DFT (r2SCAN) gives triclinic bismuth niobate a crystallographic density Dx of 7.36 g/cm³, a ΔE vs. competing phases of 8 meV per atom and an E_coh of 5.64 eV/atom. In the lab, BiNbO4 (phase not stated) shows a density of 7.297 g/cm³ (from XRD lattice parameters).
DFT (r2SCAN) predicts that TlAsO2 in Pca21 has a r2SCAN high-frequency relative permittivity of 4.73.
hybrid DFT (HSE06) gives N3Sc2Y in P-3m1 a theoretical band gap of 0.90 eV.
hybrid DFT (HSE06) predicts that orthorhombic gadolinium manganite (temperature: 300) has a fraction of the scattering of heat-carrying phonons arising from four-phonon (4ph) processes in an HSE06 Boltzmann transport calculation at 300 K of 6.9 % and a MFP below which phonons contribute 50% of κ_lat at 300 K (HSE06, BTE) of 33.0 nm.
r²SCANh predicts that scandium tellurate in P321 has an electronic contribution to the dielectric constant of 3.82, a minimum optical phonon frequency at q = 0 of 119 cm⁻¹ and a highest phonon frequency at Γ with the non-analytical term correction of 815 cm⁻¹.
Meep, on r²SCAN+rVV10 gives BaLa3Te4 in Cmmm a wire-grid extinction ratio (ER) at λ = 365 nm of 8.8 dB and a wire grid polarizer transmission (365 nm) of 81 %.
r²SCAN+rVV10 predicts that Bi2Ir in Pnnm has a bulk modulus B0 of 106 GPa.
r²SCAN+rVV10 gives La2O5Sn(11-1) surface in C2/c a surface energy σ of 0.97 J m⁻².
hybrid DFT (HSE06) gives Hf8RuTe6 in Pmmn a theoretical band gap of 0.00 eV.
r²SCAN+rVV10 gives Cs3I5Na2 in Immm an energy separation to the next conduction band at the CBM of 0.58 eV, a smallest energy separation to the next band among states near the valence band maximum of 0.00 eV, a minimum eigenvalue of the hole effective-mass tensor of 1.90 m₀, a mh* along the heaviest direction of 4.83 m₀, a depth of the highest opposite-spin valence state below the valence band maximum of 0.00 eV and a splitting between the top two valence bands at the VBM of 0.03 eV.
perturbation theory (r²SCAN) gives Cu2S2SiTe2Zn in C2 an electronic dielectric constant supplied to AMSET of 8.8.
hybrid DFT (HSE06) gives barium hexaselenohypodiphosphate in P21/c a valence band complexity factor Nv*K* from HSE06 of 2.5, a hole mass mh along the lowest-mass direction with the HSE06 hybrid functional of 1.10 m₀, a HSE06 hole effective mass along the heaviest direction of 3.92 m₀, a minimum vertical separation between the two highest valence bands near the VBM (HSE06) of 0.05 eV, an assured Nv*K* for holes (HSE06) of 1.0 and an assured hole DOS mass mdh calculated with the HSE06 hybrid functional of 1.87 m₀.
DFT (r2SCAN) predicts that Ba2ZnSi2O7 in C2/c has a magnetization M of 0.00 Bohr magnetons per atom.
DFT (r2SCAN) predicts that B4Co11Lu3 in P6/mmm has an inverse absorption coefficient α⁻¹ at 30.4 nm from time-dependent density functional theory of 10.9 nm, an inverse absorption coefficient α⁻¹ at 58.4 nm from time-dependent density functional theory of 9.0 nm, a TDDFT reflectance at 30.4 nm of 2.32 % and a TDDFT reflectance at 58.4 nm of 10.1 %.
DFT (r2SCAN) gives AsIn3P2 in Cc a λ (r2SCAN, 0.1 holes/atom) of 0.27, a logarithmic average phonon frequency ω_log at 0.1 holes per atom in r2SCAN of 13.1 meV, a r2SCAN superconducting transition temperature from anisotropic theory with 0.1 holes per atom of 0.0 K and a r2SCAN superconducting transition temperature at a doping of 0.1 holes per atom of 0.0 K.
DFT (r2SCAN) predicts that CaGaP in Pna21 has a crystallographic density Dx of 3.59 g/cm³ and an E_coh of 3.71 eV/atom.